Simulation summary

| Compound | Space group | Case | Method | Remark | Result |
|---|---|---|---|---|---|
| MoHfLi2O6 | R3 | [0001] axis strained by -1.5%, remaining dimensions unchanged | PBEsol | - | strain energy per atom 2.120 meV/atom; uniaxial stress (tension positive) -3.730 GPa |
| TaW3S6Te2 | P3m1 | +1.5% uniaxial strain along [1-100] | PBE+D3(BJ) | - | strain energy per atom 1.704 meV/atom; uniaxial stress (tension positive) 1.717 GPa |
| titanium orthosilicate | Cmmm | ε_[001] = +1.5%, uniaxial | PBEsol | - | strain energy per atom 2.723 meV/atom; uniaxial stress (tension positive) 6.528 GPa |
| Zn2SSe | R3m | -0.8% uniaxial strain along [0001] | PBE | - | strain energy per atom 0.522 meV/atom; uniaxial stress (tension positive) -0.940 GPa |
| MgZn3O4 | Amm2 | -2% uniaxial strain along [100] | rigid-ion Morse (force field) | - | strain energy per atom 1.540 meV/atom; uniaxial stress (tension positive) -2.017 GPa |
| MgSnAs2 | R3m | +3% uniaxial strain along [0001] | PBE | - | strain energy per atom 4.834 meV/atom; uniaxial stress (tension positive) 1.793 GPa |
| ordered Mg0.2Zn0.8O | Imm2 | ε_[010] = +2.4%, uniaxial | PET-MAD-S 1.6 (machine-learned potential) | - | strain energy per atom 2.323 meV/atom; uniaxial stress (tension positive) 2.552 GPa |
| MnNiP | P-62m | +2.4% biaxial strain in the (10-10) plane | PBEsol | doubtful | strain energy per atom 11.78 meV/atom |
| cubic double perovskite barium magnesium tungstate | - | ε_biax = +1.6% in the (001) plane, all other strains zero | optB88-vdW | - | strain energy per atom 6.320 meV/atom; mean in-plane normal stress in the tension-positive convention 4.455 GPa |
| beta-NaS | P63/mmc | -0.5% uniaxial strain along [0001] | PBE+D4 | - | strain energy per atom 0.086 meV/atom; uniaxial stress (tension positive) -0.230 GPa |
| ordered W0.375Mo0.625N | P3m1 | +1% biaxial strain parallel to (0001) | PET-OMat-S (machine-learned potential) | - | strain energy per atom 3.127 meV/atom; mean in-plane normal stress in the tension-positive convention 4.928 GPa |
| cubic perovskite NbBaO3 | - | -3% biaxial strain parallel to (001) | MACE-MPA-0 (machine-learned potential) | - | strain energy per atom 28.62 meV/atom; mean in-plane normal stress in the tension-positive convention -11.60 GPa |
| LiMg2 | P63/mmc | +2% uniaxial strain along [0001], other dimensions held | PBE | - | strain energy per atom 1.470 meV/atom; uniaxial stress (tension positive) 1.283 GPa |
| LaCsNF | R3m | ε_[11-20] = +1.5%, uniaxial | CHGNet 0.3.0 (machine-learned potential) | - | strain energy per atom 1.070 meV/atom; uniaxial stress (tension positive) 0.913 GPa |
| wurtzite gallium nitride | - | +1% biaxial strain parallel to (0001) | Tersoff (force field) | - | strain energy per atom 2.970 meV/atom; mean in-plane normal stress in the tension-positive convention 4.125 GPa |
| VTa3O8 | P2/m | ε_biax = +2% in the (001) plane, all other strains zero | PBE | doubtful | strain energy per atom 11.47 meV/atom |
| GaNi2La2As | Imm2 | +1% biaxial strain parallel to (001) | SevenNet-0 (machine-learned potential) | - | strain energy per atom 0.841 meV/atom; mean in-plane normal stress in the tension-positive convention 0.639 GPa |
| Bi3Sn3Th2 | R-3m | ε_[0001] = -1.5%, uniaxial | r2SCAN | - | strain energy per atom 1.470 meV/atom; uniaxial stress (tension positive) -1.176 GPa |
| MoTiS4 | P-6m2 | ε_[1-100] = -1%, uniaxial | GFN1-xTB (tight binding) | doubtful: it relaxed to a cell whose proportions differ from the given one's by over 8% | strain energy per atom 0.637 meV/atom; uniaxial stress (tension positive) -1.219 GPa |
| In8TeS3Se4 | P3m1 | +2% uniaxial strain along [1-100] | SevenNet-0+D3(BJ) (machine-learned potential) | - | strain energy per atom 1.088 meV/atom; uniaxial stress (tension positive) 0.685 GPa |
| MgCaNH | I4_1md | ε_biax = +1.5% in the (100) plane, all other strains zero | PBE | - | strain energy per atom 2.937 meV/atom; mean in-plane normal stress in the tension-positive convention 2.232 GPa |
| LuLaCO | R3m | ε_[0001] = +1.5%, uniaxial | PBEsol | - | strain energy per atom 1.480 meV/atom; uniaxial stress (tension positive) 2.238 GPa |
| ordered Sn0.75Ge0.25Te | R3m | [11-20] axis strained by -3.6%, remaining dimensions unchanged | PBEsol | - | strain energy per atom 10.74 meV/atom; uniaxial stress (tension positive) -3.203 GPa |
| rhombohedral barium titanate | R3m | +0.8% biaxial strain parallel to (10-10) | rigid-ion Morse (force field) | doubtful | strain energy per atom 1.582 meV/atom; mean in-plane normal stress in the tension-positive convention 2.454 GPa |